- Ag2CrO4 (I-42m): r2SCAN shifted to the HSE06 gap calculated absorption onset relative to the band gap 0.01 eV, lowest photon energy with direct absorption coefficient α_dir ≥ 10 μm⁻¹ 2.54 eV, direct absorption coefficient at 589 nm 0.00 per μm, maximum theoretical PV efficiency for a 0.5-micrometer-thick absorber (direct absorption only) 19.5 %
- PbCeWO6 (P-31c): r2SCAN shifted to the HSE06 gap calculated absorption onset relative to the band gap 0.52 eV, lowest photon energy with direct absorption coefficient α_dir ≥ 10 μm⁻¹ 3.68 eV, direct absorption coefficient at 589 nm 0.00 per μm, maximum theoretical PV efficiency for a 0.5-micrometer-thick absorber (direct absorption only) 3.1 %
- Sr2ScWO6 (R-3): r2SCAN+U shifted to the HSE06 gap calculated absorption onset relative to the band gap 0.55 eV, lowest photon energy with direct absorption coefficient α_dir ≥ 10 μm⁻¹ 1.48 eV, direct absorption coefficient at 589 nm 5.4 per μm, maximum theoretical PV efficiency for a 0.5-micrometer-thick absorber (direct absorption only) 14.5 %
- NaP2 (C2/m): r2SCAN shifted to the HSE06 gap calculated absorption onset relative to the band gap 0.81 eV, lowest photon energy with direct absorption coefficient α_dir ≥ 10 μm⁻¹ 2.79 eV, direct absorption coefficient at 589 nm 0.69 per μm, maximum theoretical PV efficiency for a 0.5-micrometer-thick absorber (direct absorption only) 11.3 %
- Ba2BiGaO6 (R-3m): r2SCAN shifted to the HSE06 gap calculated absorption onset relative to the band gap 0.61 eV, lowest photon energy with direct absorption coefficient α_dir ≥ 10 μm⁻¹ 3.50 eV, direct absorption coefficient at 589 nm 0.0051 per μm, maximum theoretical PV efficiency for a 0.5-micrometer-thick absorber (direct absorption only) 9.0 %
- BaIn2P2 (P21/c): r2SCAN+rVV10 shifted to the HSE06 gap calculated absorption onset relative to the band gap 0.27 eV, lowest photon energy with direct absorption coefficient α_dir ≥ 10 μm⁻¹ 2.25 eV, direct absorption coefficient at 589 nm 4.8 per μm, maximum theoretical PV efficiency for a 0.5-micrometer-thick absorber (direct absorption only) 20.6 %
- KBa3US6 (R-3c): r2SCAN+rVV10 shifted to the HSE06 gap calculated absorption onset relative to the band gap 0.49 eV, lowest photon energy with direct absorption coefficient α_dir ≥ 10 μm⁻¹ 3.49 eV, direct absorption coefficient at 589 nm 0.00 per μm, maximum theoretical PV efficiency for a 0.5-micrometer-thick absorber (direct absorption only) 2.4 %
- LiCu2VSe4 (P-42m): r2SCAN shifted to the HSE06 gap calculated absorption onset relative to the band gap 0.78 eV, lowest photon energy with direct absorption coefficient α_dir ≥ 10 μm⁻¹ 2.50 eV, direct absorption coefficient at 589 nm 0.037 per μm, maximum theoretical PV efficiency for a 0.5-micrometer-thick absorber (direct absorption only) 9.8 %
- BaAg2GeTeSe3 (P1): r2SCAN+rVV10 shifted to the HSE06 gap calculated absorption onset relative to the band gap 1.19 eV, lowest photon energy with direct absorption coefficient α_dir ≥ 10 μm⁻¹ 2.61 eV, direct absorption coefficient at 589 nm 2.3 per μm, maximum theoretical PV efficiency for a 0.5-micrometer-thick absorber (direct absorption only) 11.0 %
- TlWBr3Cl3 (Cm): r2SCAN+U+rVV10 shifted to the HSE06 gap calculated absorption onset relative to the band gap 0.52 eV, lowest photon energy with direct absorption coefficient α_dir ≥ 10 μm⁻¹ 2.18 eV, direct absorption coefficient at 589 nm 8.1 per μm, maximum theoretical PV efficiency for a 0.5-micrometer-thick absorber (direct absorption only) 19.6 %
- Cs2Pb2UTe6 (C2/m): r2SCAN shifted to the HSE06 gap + spin-orbit coupling calculated absorption onset relative to the band gap 0.10 eV, lowest photon energy with direct absorption coefficient α_dir ≥ 10 μm⁻¹ 1.81 eV, direct absorption coefficient at 589 nm 14 per μm, maximum theoretical PV efficiency for a 0.5-micrometer-thick absorber (direct absorption only) 30.0 %
- C8H16Au2N8Zn (C2/m): r2SCAN+rVV10 shifted to the HSE06 gap calculated absorption onset relative to the band gap 0.00 eV, lowest photon energy with direct absorption coefficient α_dir ≥ 10 μm⁻¹ 2.77 eV, direct absorption coefficient at 589 nm 0.00 per μm, maximum theoretical PV efficiency for a 0.5-micrometer-thick absorber (direct absorption only) 8.7 %